## Pd at the fcc Cu Σ19(331)[11̄0] symmetric tilt grain boundary, A = 1.11 nm² per solute
PBEsol results
remark: the same calculation in r2SCAN missed its lab check
segregation energy from a substitutional site in bulk Cu (negative if bound) (most stable site): -0.19 eV